First-principles data

[DFT (r2SCAN)] monoclinic Hg₂O₄Pb in C2/m, no. 12: avg. Bader vol. (Pb) = 14.5 Å³, avg. Bader vol. (Hg) = 20.4 Å³, avg. Bader vol. (O) = 13.6 Å³
[r2SCAN+rVV10] Ba2ZnSbP in P21/m: elastic stiffness constant C11 = 45.6 GPa, elastic stiffness constant C12 = 18.3 GPa, elastic stiffness constant C13 = 23.3 GPa, elastic stiffness constant C22 = 83.0 GPa, elastic stiffness constant C23 = 23.5 GPa, elastic stiffness constant C33 = 55.5 GPa
[DFT (r2SCAN)] tetragonal Au₄CaLaMg₂ in P4/mmm, no. 123: bare Drude plasma energy = 5.58 eV, lowest of the three principal unscreened plasma energies = 5.52 eV, lowest plasmon energy = 11.37 eV, Q_LSP (−ε′/ε″) at 633 nm = 1.4, solar absorptivity of the opaque material = 27 %, visible light transmission (VLT) through a 10 nm film = 46 %
[DFT (r2SCAN)] Ca3Mg2Al4 in C2/m: elastic stiffness constant C46 = -1.1 GPa
[DFT (r2SCAN)] orthorhombic Fe₅GeTi₆ in Immm, no. 71: magnetic moment at the Ge site = 0.06 μB
[r2SCAN+U] triclinic Al₂CuO₄ in P1, no. 1: minimum Al–O interatomic distance = 1.79 Å, minimum Cu–O interatomic distance = 1.84 Å
[hybrid DFT (HSE06)] orthorhombic AgF₄H in Cmcm, no. 63: theoretical E_g^dir = 3.00 eV, theoretical fundamental gap including spin–orbit effects = 2.99 eV
[hybrid DFT (HSE06)] hexagonal Ca₂La₃O₁₃Si₃ in P6₃/m, no. 176: largest absolute integrated magnetization in any O atomic sphere = 0.87 μB